{"compound": "cubic potassium beryllium silicide (K2BeSi4)", "space_group": "F-43m, No. 216", "method": "r2SCAN", "bulk modulus [GPa]": 42}
{"compound": "trigonal AlSiAs", "space_group": "P3m1, No. 156", "method": "r2SCAN", "bulk modulus [GPa]": 80}
{"compound": "KFePtO4", "space_group": "P2/m", "method": "r²SCAN+U", "net magnetic moment [μB/atom]": 0.00}
{"compound": "orthorhombic LaB3O6", "space_group": "Pca21, No. 29", "system": "temperature: 300", "method": "Boltzmann equation in PET-MAD, on a structure that the potential relaxed and DFT didn't", "mean lattice thermal conductivity at 300 K by the Boltzmann equation in a learned potential [W/(m K)]": 5.78, "mean lattice thermal conductivity with one isotope of each element at 300 K by the Boltzmann equation in a learned potential [W/(m K)]": 5.84, "mean width of the phonons, as a share of their frequency, at 300 K by the Boltzmann equation in a learned potential [%]": 1.02, "share of the lattice thermal conductivity that is tunnelling between modes at 300 K by the Boltzmann equation in a learned potential [%]": 8.28, "share of the heat-carrying phonons' scattering that is by four-phonon collisions at 300 K by the Boltzmann equation in a learned potential [%]": 3.0, "free path beyond which half of the heat is carried at 300 K by the Boltzmann equation in a learned potential [nm]": 19.4}